low-cristobalite SiO2(101) (single-silanol coverage: 4.9 nm⁻²), band of the antisymmetric Si-Cl stretch of Cl bonded to Si (mixed with the skeletal bend at Si bonded to C, two Cl and O; one mode per cell) at the reacting site after the step O-H* + Si(nPr)Cl3 → O-Si(nPr)Cl2* + HCl, 1.6 nm² surface cell | r2SCAN+rVV10 (remark: the product may have lower forms) | mean length of the stretching bonds 2.052 Å | Cartesian force constant between the bond's two atoms (along the bond) 13.8 eV/Å² | share of the named motion in the band 76 %
otherwise H-covered Si(001)-2×1, band of the antisymmetric Si-H stretch of SiH3 bonded to Si (2 modes per cell) at the reacting site after the step Si2H6(g) → Si2H5* + H* (at the two atoms of one dimer (bare Si and bare Si)), 2.4 nm² cell | rev-vdW-DF2 (remark: the product may have lower forms) | mean length of the stretching bonds 1.496 Å